First-principles data

With DFT-PBEsol, we obtain for RuZrSr$_2$O$_6$ (space group I4/m, no. 87) a lattice parameter along the a axis of 5.636 Å, a unit-cell edge length c of 8.075 Å, a crystallographic density D$_x$ of 6.003 g/cc, an average nearest-neighbor distance of 2.111 Å and a mean Sr–neighbor distance (12 nearest neighbors) of 2.837 Å. Calculations on AgCa (space group Cmcm, no. 63) with DFT (LDA) yield a N(E) within ~0.2 eV of E$_F$ of 0.579 states/eV per atom and a Fermi-surface average of v$_F$ of 5.413 10⁵ m/s.